{"compound": "interstitial Nb in amorphous Pd80Si20", "system": "seeded in the largest open-volume sites and relaxed, site-averaged", "method": "r²SCAN", "remark": "a learned potential made the glass", "net Bader charge on Nb in the relaxed resting position [e]": 1.53, "QTAIM atomic volume of Nb at the equilibrium position [Å^3]": 12.5, "local moment on the Nb atom at its resting site [μ_B]": 0, "d_min(Nb–X) at rest, X = any neighbouring atom [Å]": 2.47}
{"compound": "h-boron nitride", "system": "(Al_B + B_N) complex, at the measured lattice, charge +1, spin 1/2, about Cs symmetry, nucleus: N with 3 B at 1.45 to 1.47 Å, 2.41 Å from the atom with the most spin, mean of 2 alike", "method": "HSE", "¹⁴N A-tensor eigenvalue of smallest magnitude [MHz]": 0.18, "intermediate-magnitude principal value of the ¹⁴N hyperfine tensor [MHz]": 0.34, "A(¹⁴N) principal value (largest in magnitude) [MHz]": 5.61, "core contribution to A_iso(¹⁴N) [MHz]": -1.52}
{"compound": "CdI2-type hafnium disulfide", "system": "Pt_i center", "method": "r2SCAN+rVV10 with HSE06 band edges", "remark": "a lower state may be missing; a further charge may be stable; a charge may not be stable", "q_max (stable charge states) [e]": 4}
{"compound": "acid hydrolysis of the Ge-Ge bond of Ge(GeH3)3-GeH3 with H3O⁺ in aqueous solution (germanium cluster model)", "system": "3 additional explicit water molecules, 1 M etchant, direct pathway without adduct formation", "method": "PBE0-D3(BJ)/SMD//B3LYP-D4", "remark": "this method missed its lab check; ωB97M-V's barriers for Ge and SiGe are far above those from measured etch rates", "free energy of activation ΔG_act (25 °C, max. rise from reactants or any prior minimum) [kJ/mol]": 188.9, "log10 k (Eyring, per bond, k in s⁻¹, 25 °C, 1 M etchant)": -20.3}
{"compound": "beta-gallium oxide", "space_group": "C2/m", "system": "Zn_Ga center, gallium site having 4 oxygen neighbours, mean distance 1.84 Å, excess of spin-up over spin-down worth 2 μB at charge +1 and 1 μB at charge 0, charge 0 relaxed to a metastable form", "method": "HSE", "generalized coordinate change ΔQ, charge states +1/0 [amu^½ Å]": 2.42, "maximum ionic displacement between the +1 and 0 charge states [Å]": 0.25}
{"compound": "α-Al2O3", "space_group": "R-3c", "system": "Cl on O's site, charge +1, C2 symmetry", "method": "HSE06 at r2SCAN's lattice", "interatomic distance d_Cl–Al from the defect Cl, averaged over 2 adjacent Al atoms [Å]": 2.128}
{"compound": "single V atom adsorbed on Rh(100)", "method": "transition-state theory on RPBE with r2SCAN+rVV10's prefactor", "remark": "the same calculation in r2SCAN+rVV10 missed its lab check on barriers", "hop frequency per pathway in the easiest direction at 25 °C [s⁻¹]": 0.027, "hop frequency per pathway in the easiest direction at 100 °C [s⁻¹]": 20, "hop frequency per pathway in the easiest direction at 250 °C [s⁻¹]": 36000, "hop frequency per pathway in the easiest direction at 400 °C [s⁻¹]": 2.3e+06}
{"compound": "a-In-Zn-O (cation ratio In:Zn = 2:1)", "system": "O vacancy with one H 3.6 Å away (charge 0; as H on metal; the missing O was bonded to 3 In; the metals nearest to the vacant site are In at 2.0 Å, In at 2.0 Å, In at 2.7 Å, In at 3.4 Å and In at 3.5 Å)", "method": "LAK on r2SCAN geometries", "remark": "not checked against measurements; a learned potential made the glass; it may ionize in a larger cell; this form is never the stable one in HSE06", "standard deviation of the full EPR spectrum due to In, Ga and H hyperfine splittings [mT]": 268.1, "standard deviation of the full EPR spectrum due to In, Ga and H hyperfine splittings excluding the largest-contributing nucleus [mT]": 63.3, "unpaired-spin participation ratio relative to the cell size (about 170 atoms)": 0.052}
{"compound": "low quartz (silica)", "system": "(C_Si + Zr_Si) complex, most stable configuration of each charge state", "method": "HSE", "remark": "the supercell may bias an open shell's anisotropy; not checked against measurements", "ΔE^f (q = +1, EF = Ev, hydrostatic, ΔV/V0 = -1.5%) [meV]": 53, "ΔE^f (q = +1, EF = Ev, hydrostatic, ΔV/V0 = +1.5%) [meV]": -48, "ΔE_form (-2% biaxial strain, (001) plane, q = +1, EF at VBM) [meV]": 172, "ΔE_form (+2% biaxial strain, (001) plane, q = +1, EF at VBM) [meV]": -185, "ΔE_form (-1% strain, uniaxial stress ∥ [100], q = +1, EF at VBM, most stable orientation) [meV]": 28, "ΔE_form (+1% strain, uniaxial stress ∥ [100], q = +1, EF at VBM, most stable orientation) [meV]": -42}
{"compound": "reactant adduct in the vapor-phase protolysis step RuF5 + CH3OH → Ru(CH3O)F4 + HF", "system": "spin multiplicity 4", "method": "ωB97X-D3(BJ)", "H-F bond distance (bond that forms during the reaction) [Å]": 2.33, "Mayer bond order of the H–F bond formed in the reaction": 0.00}
{"compound": "bare TiO2 anatase (101) surface", "system": "F atom (bonded to C; one of 4 alike) of intact adsorbed hexafluorobutadiene, surface coverage 0.86 nm⁻²", "method": "PBEsol ΔSCF on r2SCAN+rVV10 geometries", "remark": "not checked against measurements; at best metastable, as a reacted form is lower", "F 1s CLS relative to the F atom bonded to C in gas-phase C4F6, d(F–C) 1.31 Å [eV]": -0.39}
{"compound": "Ir(MeCp) adsorbed on Ir(111) precovered with 3.7 N per nm²", "system": "1.61 nm² cell", "method": "rev-vdW-DF2", "net charge of the adsorbed species by Bader analysis [e]": 0.67, "ΔΦ (after minus before adsorption) [eV]": -1.23, "highest harmonic wavenumber of the adsorbate [1/cm]": 3154}
{"compound": "Ti diffusion along the Σ13 (31-40)[0001] symmetric tilt grain boundary in hcp Ru", "method": "RPBE", "remark": "the same calculation in r2SCAN missed its lab check; may depend on the cell's width", "Ti interstitial(cy) migration barrier along [5-720] [eV]": 2.36}
{"compound": "hexagonal tantalum nitride (TaN)", "space_group": "P-6m2", "system": "free-standing 0.72 nm thick (0001) film, 5-atomic-layer slab, Ta termination on both surfaces, ordered H overlayer adsorbed on the upper one at a coverage of 6.7 atoms/nm², 300 K, current ∥ [11-20]", "method": "RPBE on rescaled r2SCAN geometries", "remark": "not checked against measurements; functionals differ widely on its moments", "Sharvin conductance per unit width with EF shifted by -0.2 eV [G₀/nm]": 6.47, "Sharvin conductance per unit width with EF shifted by -0.1 eV [G₀/nm]": 5.60, "Sharvin conductance per unit width with EF shifted by +0.1 eV [G₀/nm]": 3.74, "Sharvin conductance per unit width with EF shifted by +0.2 eV [G₀/nm]": 3.11}
{"compound": "breaking of the Ge-O bond in a cluster model of GeO2, Ge(OH)3-OGe(OH)3, on reaction with HF2⁻ in the aqueous phase", "system": "associative attack at 1 molar etchant, with 6 more water molecules included explicitly", "method": "ωB97M-V/SMD//B3LYP-D4", "remark": "this method missed its lab check", "Gibbs free energy of the reactant complex relative to the separated reactants at 25 °C [kJ/mol]": 14.6, "ΔG‡(TS1) vs. separated reactants (Ge–F formation, 25 °C) [kJ/mol]": 21.9, "ΔG(INT1, adduct) at 25 °C relative to separated reactants [kJ/mol]": 2.9, "G(TS2) − G(separated reactants) for H transfer at 25 °C [kJ/mol]": 16.8, "free energy of intermediate 2 (an adduct) with respect to the isolated reactants at 25 °C [kJ/mol]": 14.8, "relative free energy of the product complex (PC) at 25 °C, with the sum of the isolated reactants set to zero [kJ/mol]": -22.3}
{"compound": "S at the coincidence interface of Ru(0001) with Si-terminated 3C-SiC(111)", "system": "one solute atom per 0.76 nm², matched at 4:3 surface cells, rotated by 30°, SiC strained by 1.4% and 1.4%", "method": "RPBE", "remark": "the same calculation in r2SCAN missed its lab check; an idealized interface, with no sites tried inside the SiC", "Rice-Wang change in work of separation per solute atom, solute on the Ru fracture surface (negative if embrittling) [eV]": -3.39}
{"compound": "bismuth at a Σ = 19 (331)[1-10] symmetrical tilt boundary in an fcc copper bicrystal", "system": "solute swapped for a Cu atom 3.3 Å from the plane of the boundary, one per 1.11 nm² of boundary area", "method": "r²SCAN", "remark": "this method missed its lab check", "solute segregation energy, referenced to a substitutional site in bulk Cu (negative values favour segregation) [eV]": -0.29}
{"compound": "a-In-Zn-O (cation ratio In:Zn = 1:3)", "system": "O atom (neighbours Zn at 1.97 Å (which has 5 O), Zn at 2.01 Å (4 O), Zn at 2.07 Å (4 O), In at 2.17 Å (6 O)), non-defective cell, melt-quench realization 7, spectrum broadened by 1 eV, photon energies calibrated using the experimental ZnO peak", "method": "LAK with a full core hole on r2SCAN geometries", "remark": "such values missed their lab check; a learned potential made the glass", "O K-edge onset energy (σ = 0.25 Mb) [eV]": 531.56, "spectral centroid Ec of the oxygen K-edge absorption in the range 528 to 548 eV [eV]": 538.47, "O K-edge XANES peak energy (peak 1 of 4) [eV]": 533.6, "energy of the 2nd of 4 maxima in the oxygen K-edge X-ray absorption spectrum [eV]": 535.7, "photon energy at the 3rd of 4 O K-edge absorption maxima [eV]": 539.7, "energy of the 4th of 4 peaks in the oxygen K-edge X-ray absorption spectrum [eV]": 546.7}
{"compound": "H-passivated 4H-SiC(0001), one H per surface Si, after H→Br exchange of 12.2 atoms per nm²", "system": "reaction H(surface) + HBr(g) → Br(surface) + H2(g), 0.98 nm² surface cell", "method": "rev-vdW-DF2//r2SCAN+rVV10", "remark": "r2SCAN+rVV10 missed its lab check on metals; a rebuilt layer, which a real surface needn't reach; on the hexagonally stacked one of this polytype's two terraces", "mean energy of reaction for building up this coverage from zero [eV]": 0.14, "incremental reaction energy, averaged from 9.2 per nm² up to this coverage [eV]": 1.47}
{"compound": "reaction Si2Cl6* → 2 SiCl3* on Si-terminated PtSi(011) (axes b < a < c) precovered with 5.7 Cl per nm²", "system": "surface cell area 1.58 nm²", "method": "RPBE//rev-vdW-DF2", "remark": "the layer rearranges into a higher form than its reference, and a lower one may exist; a lower path, on which other bonds change too, may exist; the clean surface's value is doubtful; it binds differently on the clean surface", "transition-state energy relative to that on the clean surface, both referenced to the gas phase [eV]": 5.26}
{"compound": "aqueous cleavage of the Si-P bond in Si(OH)3-PH2 (cluster model of phosphorus-doped silicon) by OH⁻", "system": "associative attack at 1 molar etchant, with 3 more water molecules included explicitly", "method": "ωB97M-V/SMD//B3LYP-D4", "remark": "this method missed its lab check", "gas-phase ΔEel part of the activation Gibbs energy at 25 °C [kJ/mol]": 42.0, "continuum solvation contribution to ΔG‡ at 25 °C [kJ/mol]": 7.0, "contribution of the zero-point energy change to the free energy of activation at 25 °C [kJ/mol]": -1.6, "ΔH‡_thermal (25 °C, excl. ZPE) [kJ/mol]": -2.6, "−TΔS‡ at 25 °C [kJ/mol]": 7.4}
{"compound": "HfO2-on-silicon system with (001) substrate orientation", "system": "Si atom (bonded to 3 Si at 2.33 to 2.47 Å; 3.8 Å from the defect's centre; 4.3 Å into the Si from the interface) at a Si vacancy (charge 0; 4.6 Å into the Si from the interface) in a stack", "method": "PBEsol ΔSCF on HSE06 geometries", "remark": "atoms' shifts narrowly missed their lab check; one small model of the interface; atoms move off their sites; the defect has rebonded away from its first site; the frozen core made Si's shifts 12% too large in test molecules", "EB(Si 2p, with defect) − EB(Si 2p, same atom without defect) [eV]": 0.37, "Si 2p binding-energy shift excluding final-state screening, vs. the same atom with no defect [eV]": 0.61, "final-state contribution to the Si 2p core-level shift relative to the same atom without the defect [eV]": -0.24}
{"compound": "adsorbate-free Al(111) surface", "system": "ordered monolayer of the amine C8H19N (R-NH2 → RNH2*, R = octyl), 1-molecule cell, 4.84 molecules/nm²", "method": "r2SCAN+rVV10 on rev-vdW-DF2 geometries", "remark": "not checked against measurements", "work function of the surface without the monolayer [eV]": 4.21}
{"compound": "N-for-O substitution in amorphous In-Ga oxide with 1 In to every 5 Ga", "system": "charge +1, as N bonded to an O, with O bonded to Ga at 1.80 Å, and N bonded to Ga at 1.85 Å, Ga at 1.89 Å", "method": "r²SCAN", "remark": "a learned potential made the glass", "r(O–N) [Å]": 1.534, "highest local vibrational mode frequency of the defect (harmonic, frozen host) [1/cm]": 798, "q_Bader of that O [e]": -0.86, "q_Bader of that N [e]": -0.90}